Calculated properties

1. GaN(10-10) terminated by one NH2 per surface Ga atom and one H per surface N atom, recoil ejection of NH2 from the surface, COM kick to NH2 along the outward normal, E_recoil = 4.192 eV, 1 N-Ga bond to slab, group's N at depth 0.73 Å from topmost atom, A_cell = 0.99 nm², T = 0 K, one run: r2SCAN molecular dynamics restoring force on the NH2 group at t = 7.94 fs 2.96 eV/Å, restoring force on the NH2 group at t = 16.9 fs 2.35 eV/Å, restoring force on the NH2 group at t = 30.4 fs 1.08 eV/Å, restoring force on the NH2 group at t = 48.4 fs 0.47 eV/Å, restoring force on the NH2 group at t = 70.9 fs 0.26 eV/Å, restoring force on the NH2 group at t = 97.9 fs 0.07 eV/Å